Formula & Space group & Case & Theory & Remark & Result \\
\hline
Zr3V2C5 & C2/m & - & OFR2 & - & average DOS within approximately ±0.4 eV of the Fermi level 0.414 states/eV per atom \\
InGa2As2Sb & Imm2 & - & PET-MAD-S 1.6 (machine-learned potential) & - & elastic-constant Debye temperature T_D 263.8 K \\
Mg2Ta2O7 & P-1 & - & PBEsol & - & hole effective mass (harmonic mean over directions) 2.293 m0; G_Hill 50.07 GPa; E_Hill 130.7 GPa; VRH Poisson's ratio 0.305; polycrystalline longitudinal sound velocity 5.338 km s⁻¹ \\
Ga3AlPN2As & Pm & - & r2SCAN & - & mean nearest-neighbour (NN) distance of phosphorus for a coordination number of 4 2.340 Å; mean nearest-neighbour (NN) distance of nitrogen for a coordination number of 4 2.001 Å \\
Fe2Pd8Au & - & (001) film, about 12 Å thick (on the ordered crystal's own axes), with Ni for the outermost Pd & HSE12s & - & WF 4.1 eV \\
Ni6In2N(111) surface & Fm-3m & slab thickness = 13.0 Å & HSE06 & - & average DOS within approximately ±0.2 eV of the Fermi level 0.384 states/eV per atom \\
Hf2PtAl2 & P4/mbm & neutral Al vacancy, 40-atom cell, from the pure elements & r2SCAN & - & E_f 2.7 eV \\
NiAu2In & - & (100)-oriented film, thickness ≈ 8 Å, indexed as {110} in the underlying tetragonal cell, Ag substituted for the outermost In & HSE06 & doubtful & average DOS within approximately ±0.2 eV of the Fermi level 0.367 states/eV per atom \\
ordered Ga0.25Al0.75As0.75Sb0.25(11-20) surface & P3m1 & slab thickness = 8.2 Å & MS-PBEl & - & electron affinity χ 3.7 eV \\
L12 Ni3Sn & Pm-3m & - & HSE06 & - & average DOS within approximately ±0.4 eV of the Fermi level 0.477 states/eV per atom \\
AuAg5 & P-62m & Pd substituting for Ag (next to 9 Ag and 3 Au), 1 in 30 & r²SCAN+SOC & - & average DOS within approximately ±0.4 eV of the Fermi level 0.259 states/eV per atom \\
Hf2TiS4Se2 & C2/m & sheet, 1 layer & r²SCAN+D3(BJ) & - & cleavage energy E_cl 0.3 J/m2 \\
In4PAs3 & Pmn21 & neutral As vacancy (site 1 of 3), 32-atom cell, from the pure elements & LDA & doubtful: it includes the strain energy of another functional's geometry & E_f 2.5 eV \\
Zr5Zn & P4/mmm & (110) surface, 8.9 Å film & r²SCAN+rVV10+SOC & - & WF 4.1 eV \\
Au4In3Sn3Sb2 & Cm & neutral missing Au atom (next to 5 In and 3 Sb), 36-atom supercell, referenced to the pure elements & PET-OMAD-S (machine-learned potential) & - & E_f 0.9 eV \\
CrPd3Cu3 & P63/m & (0001) surface, 11.0 Å film & r2SCAN & not the ground state & surface energy σ 1.4 J/m2 \\
ordered Mg0.75Zn0.25O(100) surface & P4/nmm & slab thickness = 7.5 Å & HSE06 & - & IP 5.2 eV \\
TaW7 & P4/mmm & Zr atom occupying a Ta lattice site, 1 out of 4 & r²SCAN+rVV10 & - & average DOS within approximately ±0.4 eV of the Fermi level 0.369 states/eV per atom \\
Ta5W4Zn & - & (101)-oriented film, slab thickness ca. 13 Å, Miller indices {510} referred to the underlying cubic lattice & HISS & - & average DOS within approximately ±0.2 eV of the Fermi level 0.458 states/eV per atom \\
A15 Mo3Ge & Pm-3n & W substituting for Mo, 16.7% W & r2SCAN & - & a-axis lattice constant 4.939 Å; ⟨d_NN⟩ (dopant site, 14-fold coordination) 2.869 Å; change in average atomic volume 0.274 % \\
La2AuGa7 & P-4m2 & neutral missing Ga atom (site 1 of 5), 30-atom supercell, referenced to the pure elements & r2SCAN & - & E_f 0.8 eV \\
Cu2GeSSe2(100) surface & Cmc21 & slab thickness = 17.3 Å & r2SCAN & - & calculated band-gap energy 0.5 eV \\
Ni2SbTe3 & P-3m1 & Ga substituting for Ni (next to 6 Te), 1 in 12 & LDA & - & average DOS within approximately ±0.4 eV of the Fermi level 0.532 states/eV per atom \\
TaWS3Se & Pm & Te atom occupying a S lattice site (site 6 of 6), 1 out of 12 & r²SCAN+D3(BJ) & - & a-axis lattice constant 5.725 Å; lattice parameter b 3.301 Å; c 12.61 Å; ⟨d_NN⟩ (dopant site, 3-fold coordination) 2.755 Å; change in average atomic volume 2.907 % \\